Compound	Space group	Theory	Result
Mn2Na3PaTe6	No. 12	r2SCAN+rVV10	electron density of states mass 23 m_e; effective density of conduction states at 300 K 2.7e+21 per cm³; distance to the next conduction band of its spin 0.08 eV; hole mass 1.2 m_e; hole density of states mass 1.5 m_e; effective density of valence states at 300 K 4.7e+19 per cm³
Au2Gd4O9	No. 60	r²SCAN	electron density of states mass 1.6 m_e; effective density of conduction states at 300 K 5e+19 per cm³; distance to the next conduction band of its spin 0.10 eV; hole mass 5.8 m_e; hole density of states mass 7.1 m_e; effective density of valence states at 300 K 4.8e+20 per cm³
RbSn3As3	Pnma	r2SCAN+rVV10	electron density of states mass 0.62 m_e; effective density of conduction states at 300 K 1.2e+19 per cm³; distance to the next conduction band 0.00 eV; hole mass 0.55 m_e; hole density of states mass 0.95 m_e; effective density of valence states at 300 K 2.3e+19 per cm³
C12H11N3OS	P-1	r2SCAN+rVV10	electron density of states mass 4.4 m_e; effective density of conduction states at 300 K 2.3e+20 per cm³; distance to the next conduction band 0.01 eV; hole mass 23 m_e; hole density of states mass 11 m_e; effective density of valence states at 300 K 8.7e+20 per cm³
C14H4S12	No. 2	r2SCAN+rVV10	electron density of states mass 3.5 m_e; effective density of conduction states at 300 K 1.7e+20 per cm³; distance to the next conduction band 0.24 eV; hole mass 2.1 m_e; hole density of states mass 4.6 m_e; effective density of valence states at 300 K 2.4e+20 per cm³
Cs2NbCl6	I4/mmm	r2SCAN+rVV10	electron density of states mass 14 m_e; effective density of conduction states at 300 K 1.3e+21 per cm³; distance to the next conduction band of its spin 0.00 eV; hole mass 10 m_e; hole density of states mass 10 m_e; effective density of valence states at 300 K 8.2e+20 per cm³
Y2Co(SO4)2(TeO3)2	P-1	r2SCAN+U	electron density of states mass 11 m_e; effective density of conduction states at 300 K 9.6e+20 per cm³; distance to the next conduction band of its spin 0.30 eV; distance to the conduction bottom of the other spin 0.35 eV; hole mass 13 m_e; hole density of states mass 7.7 m_e
Cs2MnO8Zr3	No. 160	r2SCAN+U	electron density of states mass 6.1 m_e; effective density of conduction states at 300 K 3.8e+20 per cm³; distance to the next conduction band of its spin 0.00 eV; hole mass 6.3 m_e; hole density of states mass 9.8 m_e; effective density of valence states at 300 K 7.7e+20 per cm³